Calculated properties

crystal, space group, case, method, remark, result
Co1 Ru1 Sc4, I422, "(100)-oriented surface, slab thickness = 12.5 Å", r²SCAN, -, mean distance to the nearest neighbour 2.490 Å; distance between the film's outermost nuclei 11.18 Å; shortest distance between two atoms 2.414 Å
F6 Pb2 Sr1, Immm, "(001)-oriented surface, slab thickness = 12.4 Å", HSE, -, electron affinity 1.62 eV
Co1 Cu1 In8 Pd2, I4/mmm, -, GGA-PBEsol, doubtful, energy of mixing from PdCoIn4 and PdCuIn4 in the P4/mmm structure -7.561 meV/atom
YAgPd6O8, Pm-3, "N substituting for O, 1 in 16", HSE, doubtful: it includes the strain energy of another functional's geometry, substitution energy 3.10 eV
B4 Hf1 Nb2, Immm, -, PET-OMAD-S (machine-learned potential), -, shear modulus (Hill average) 182.2 GPa; Young's modulus (Hill average) 433.8 GPa; Poisson's ratio (Hill average) 0.190; longitudinal speed of sound in a polycrystal 7.220 km/s; transverse speed of sound in a polycrystal 4.465 km/s; elastic Debye temperature 667.9 K
La2AlSi, P21/m, "(100) surface, 11.7 Å film", r²SCAN, -, work function 3.52 eV
Mn2FeB2, P4/mbm, "(101) surface, 5.1 Å film", r²SCAN, doubtful, work function 4.18 eV
O4 Pb1 Ti1, I41md, "neutral V(O) defect (next to 1 Pb and 2 Ti), supercell size: 24 atoms", DD-RSH-CAM, -, calculated widest gap near the Fermi level 2.570 eV; calculated gap between filled and empty levels 2.570 eV
Na2NbVS4, P-6m2, -, GGA-PBEsol, -, calculated widest gap near the Fermi level 0.332 eV; calculated gap between filled and empty levels 0.332 eV
Be2 P2 Ra1, I4/mmm, "(100)-oriented surface, slab thickness = 7.5 Å", r²SCAN, -, calculated band gap 0.59 eV
ordered ZrI0.5Br2.5, Amm2, -, rVV10, -, density of states within about 0.4 eV of the Fermi level 0.650 states/eV per atom
Br1 I1 Sc1, P21/m, "S(Br) defect, 1/8 substitution", r2SCAN+D3(BJ), -, substitution energy -0.91 eV